DFT results

- ordered Sn<sub>0.1</sub>Ge<sub>0.9</sub> (Cm), neutral vacant Ge site (Vac<sub>Ge</sub>) (site 5 of 9), in the tin-rich limit, using a cell of 30 atoms: MACE-MPA-0 (machine-learned potential) formation enthalpy 1.9 eV
- 2H-aluminum nitride, neutral vacant N site (Vac<sub>N</sub>), in the aluminum-rich limit, using a cell of 36 atoms: DFT (PBE) (remark: doubtful: it includes the strain energy of another functional's geometry) formation enthalpy 3.1 eV